Relaxed structures from a DFT study of a free-standing 3.96 nm thick (010) film of ZrSi2 (Cmcm); 26 atomic layers, both faces Si-terminated and cut 2.14 Å above the next Zr layer

They can include metastable forms, forms that only their symmetry keeps from distorting, and reference structures, such as a clean host or a free molecule. Many lattices were held, and may come from another functional.

A film (22 Si and 10 Zr atoms), relaxed in PBEsol:
32
Lattice="3.664 0 0 0 3.689 0 0 0 52.2" pbc="T T F"
Si 0.916 0 7.793
Si 2.748 1.844 7.779
Zr 2.748 0 9.987
Si 0.916 1.844 10.571
Si 2.748 1.844 12.209
Zr 0.916 0 12.988
Si 2.748 0 15.107
Si 0.916 1.844 15.099
Zr 2.748 1.844 17.235
Si 0.916 0 17.966
Si 2.748 0 19.548
Zr 0.916 1.844 20.302
Si 0.916 0 22.426
Si 2.748 1.844 22.433
Zr 2.748 0 24.56
Si 0.916 1.844 25.311
Si 2.748 1.844 26.889
Zr 0.916 0 27.64
Si 2.748 0 29.774
Si 0.916 1.844 29.767
Zr 2.748 1.844 31.898
Si 0.916 0 32.652
Si 2.748 0 34.234
Zr 0.916 1.844 34.965
Si 0.916 0 37.093
Si 2.748 1.844 37.101
Zr 2.748 0 39.212
Si 0.916 1.844 39.991
Si 2.748 1.844 41.629
Zr 0.916 0 42.213
Si 2.748 0 44.407
Si 0.916 1.844 44.421

A film (22 Si and 10 Zr atoms), relaxed in r2SCAN:
32
Lattice="3.664 0 0 0 3.689 0 0 0 52.2" pbc="T T F"
Si 0.916 0 7.477
Si 2.748 1.844 7.475
Zr 2.748 0 9.712
Si 0.916 1.844 10.372
Si 2.748 1.844 11.958
Zr 0.916 0 12.795
Si 2.748 0 14.938
Si 0.916 1.844 14.932
Zr 2.748 1.844 17.083
Si 0.916 0 17.884
Si 2.748 0 19.421
Zr 0.916 1.844 20.234
Si 0.916 0 22.373
Si 2.748 1.844 22.383
Zr 2.748 0 24.521
Si 0.916 1.844 25.333
Si 2.748 1.844 26.867
Zr 0.916 0 27.679
Si 2.748 0 29.827
Si 0.916 1.844 29.817
Zr 2.748 1.844 31.966
Si 0.916 0 32.779
Si 2.748 0 34.316
Zr 0.916 1.844 35.117
Si 0.916 0 37.262
Si 2.748 1.844 37.268
Zr 2.748 0 39.405
Si 0.916 1.844 40.242
Si 2.748 1.844 41.828
Zr 0.916 0 42.488
Si 2.748 0 44.723
Si 0.916 1.844 44.725
